When the reaction Hf(NEtMe)4 → Hf(NEtMe)3* + NEtMe* (Hf(NEtMe)4 = tetrakis(ethylmethylamido)hafnium) at a full inhibitor layer of ethanol (bound by EtOH → C2H5O* + ½ H2; 5.7 per nm²) on bare (0001) face of ruthenium (1.57 nm² cell) is calculated with r2SCAN+rVV10 (remark: not checked against measurements; a product has no bond to the surface, and might desorb; includes a rearrangement of the surface; the inhibitors move aside, over an unknown barrier), the reaction energy (from the separated reactants to the adsorbed products) is -0.54 eV.
When the surface dissociation step C₂H₄(ad) → 2 CH₂(ad) on molybdenum(111) is calculated with RPBE//rev-vdW-DF2 (remark: not checked against measurements), the reaction energy (each species adsorbed separately) is 0.18 eV.
We ran ωB97M-V//r2SCAN+rVV10 on the reaction O-H* + SiCl4 → O-SiCl3* + HCl on methylated amorphous SiO2 (a model of SiOCH), with 2.8 Si-CH3 and 1.4 OH per nm² (1.45 nm² cell) (remark: not checked against measurements; one patch of a glass that a learned potential made; the slab may have a lower form) and found that its reaction energy (from the separated reactants to the adsorbed products) is -0.84 eV, its reaction energy (from the separated reactants to the separated products) is -0.58 eV and its desorption energy of the gaseous product is 0.26 eV.